Computed values

According to r2SCAN+rVV10, N substituting for O in a sheet of SnO (25% N) has an electron work function of 5.09 eV. At the DFT-r2SCAN level, the (100) face of cherepanovite (rhodium monoarsenide) (film thickness 5.6 Å) shows an electron work function of 5.01 eV. According to DFT-PBEsol, the (100) face of tetragonal HfSi₂Ta₂Zr [I4mm] (film thickness 7.6 Å) has an electron work function of 4.20 eV. According to DFT-PBEsol, a (101) surface slab of Mn₃N₂ (manganese(II) nitride) (thickness ≈ 11 Å, Co substituted for the outermost Mn) (remark: doubtful) has an electron work function of 4.87 eV. According to DFT-PBEsol, the (112̄0) face of rhombohedral AgSb₃ [R3̄m] (film thickness 12.6 Å) has an electron work function of 4.46 eV. At the DFT-PBEsol level, a (112̄0) surface slab of AuBa₂Cu (thickness ≈ 9 Å, Pt substituted for the outermost Au) shows an electron work function of 2.65 eV. At the DFT-r2SCAN level, a neutral vacant Nb site in a sheet of MoNbSe₄ (simulation box of 36 atoms) shows an electron work function of 5.38 eV. According to HSEsol, the (112̄0) face of hexagonal CoFe₂ [P6̄m2] (film thickness 7.3 Å) (remark: doubtful: the cells may differ in a second way, such as a distortion that only some of them made, so their differences needn't come from the stated change) has an electron work function of 3.84 eV. At the DFT-HSE06 level, the (100) surface of La2AgSn2 [P4/mbm] (15.2 Å film) shows an electron work function of 2.77 eV. According to DFT-HSE06, the (101) face of tetragonal La₂Pd₂Sn [P4/mbm] (film thickness 12.2 Å) has an electron work function of 2.88 eV. At the DFT-r2SCAN level, the (110) surface of Fe2IrAl3 [P4/mmm] (8.2 Å film) (remark: doubtful) shows an electron work function of 4.74 eV. At the DFT-PBEsol level, the (110) surface of Sr5Au4Ge [P4/mmm] (10.6 Å film) shows an electron work function of 2.69 eV.